Simulation summary

r2SCAN run on CuAu-I Ga0.5Al0.5As, interstitial N atom, alloy with ordered site occupancies finished: distance between N and its nearest neighbor As in the +1 charge state = 1.80 Å, distance between N and its nearest neighbor Al in the 0 charge state = 1.83 Å, distance between N and its nearest neighbor Al in the -1 charge state = 1.79 Å
r²SCAN+rVV10 run on zinc-blende InAs in F-43m, interstitial N finished: distance between N and its nearest neighbor As in the +1 charge state = 1.80 Å, distance between N and its nearest neighbor As in the 0 charge state = 1.79 Å
r²SCAN+rVV10 run on monoclinic arsenic selenide in C2/m, No. 12, substitutional N on the Se site, Wyckoff letter i, multiplicity 4, bonded to 3 As, mean bond length 2.59 Å finished: distance between N and its nearest neighbor As in the -1 charge state = 1.89 Å, Δr(N) from the lattice site, q = -1 = 0.83 Å
HSE06 run on orthorhombic AsGeSe in Pnna, No. 52, interstitial N atom (remark: this charge state isn't settled) finished: distance between N and its nearest neighbor As in the +3 charge state = 1.78 Å, distance between N and its nearest neighbor As in the +2 charge state = 1.84 Å